Computed values

- SrPdO3 in P63mc, no. 186: MS1 enthalpy of formation -1.63 eV atom⁻¹
- NbVS5 in P21/m, no. 11: r²SCAN+D3(BJ) enthalpy of formation -0.81 eV atom⁻¹
- CdNi2Ga in P4/mmm: SevenNet-l3i5 (machine-learned potential) enthalpy of formation -0.23 eV atom⁻¹
- CaThI6 in C2/m, no. 12: PET-MAD-S 1.6+D3(BJ) (machine-learned potential) enthalpy of formation -1.84 eV atom⁻¹
- Cs2CdGeS4 in I-4, no. 82: r2SCAN meta-GGA enthalpy of formation -1.04 eV atom⁻¹
- In2B2AsP3 in P3m1: HSE06 hybrid DFT enthalpy of formation 0.08 eV atom⁻¹
- SrGaAlTe4 in P4/nbm: PBEsol+D3(BJ) enthalpy of formation -0.74 eV atom⁻¹
- CaZnGe in F-43m, no. 216: WC enthalpy of formation -0.39 eV atom⁻¹
- ScCu2In3 in P6/mmm: MS-B86bl enthalpy of formation -0.04 eV atom⁻¹
- SrCo2O3 in Cmmm, no. 65: r2SCAN meta-GGA enthalpy of formation -1.64 eV atom⁻¹
- HfVS2Se2 in C2/m, no. 12: rev-vdW-DF2 (remark: doubtful: it includes the strain energy of another functional's geometry) enthalpy of formation -1.15 eV atom⁻¹
- LiYLuF7 in Amm2: DFT (PBEsol) enthalpy of formation -3.73 eV atom⁻¹
- PbHg2ZnTe4 in P-4m2, no. 115: PBEsol+D3(BJ) enthalpy of formation -0.03 eV atom⁻¹
- ScPtAs in F-43m: r2SCAN meta-GGA enthalpy of formation -1.26 eV atom⁻¹
- Cs2HgBr3Cl in Cm: HSE06 hybrid DFT enthalpy of formation -1.43 eV atom⁻¹
- LaGaIn2O6 in R-3, no. 148: r2SCAN meta-GGA enthalpy of formation -2.28 eV atom⁻¹
- MgTi2O4 in Cmcm, no. 63: DFT-LDA (remark: doubtful: it includes the strain energy of another functional's geometry) enthalpy of formation -3.25 eV atom⁻¹
- V2NiPd5 in I4/mmm, no. 139: SevenNet-l3i5 (machine-learned potential) enthalpy of formation -0.19 eV atom⁻¹
- SnPbSeTe in C2, no. 5: rMS-RPBEl enthalpy of formation -0.33 eV atom⁻¹
- Zr5VC2N4 in P-6m2, no. 187: DFT-LDA (remark: doubtful: it includes the strain energy of another functional's geometry) enthalpy of formation -1.46 eV atom⁻¹
- K2AlF5 in P4/mmm, no. 123: WC enthalpy of formation -3.24 eV atom⁻¹
- BaAg2Si2 in I4/mmm, no. 139: DFT (PBEsol) enthalpy of formation -0.32 eV atom⁻¹
- In6Sb3Te2Se in C2/m, no. 12: r2SCAN meta-GGA enthalpy of formation -0.28 eV atom⁻¹
- K2Pb2Se3 in C2/m: PET-OMat-S (machine-learned potential) enthalpy of formation -0.80 eV atom⁻¹